{"compound": "omega-Zr", "system": "(0001) facet, thickness t = 11.4 Å", "method": "AM05", "work function φ [eV]": 2.56, "measured": "Zr (P63/mmc): work function 3.9 eV (thermionic emission)"}
{"compound": "Ga₄PAs₃", "space_group": "No. 38", "system": "neutral vacancy on the Ga sublattice (next to 4 As), pure-element reservoirs, 32-atom supercell", "method": "GGA-PBEsol", "formation energy E_f [eV]": 3.02}
{"compound": "CrGeTe₂", "space_group": "No. 164", "system": "(101̄0) facet, thickness t = 14.4 Å", "method": "LDA", "electronic density of states near the Fermi level (within about 0.2 eV) [states/eV per atom]": 0.332, "spin polarisation in the vicinity of the Fermi level [%]": 87.98, "highest spin magnetic moment among all atomic sites [Bohr magnetons]": 4.111}
{"compound": "Si3C", "space_group": "Pmn21", "system": "(100) surface, 10.0 Å film", "method": "r²SCAN", "E_vac − E_VBM [eV]": 4.99}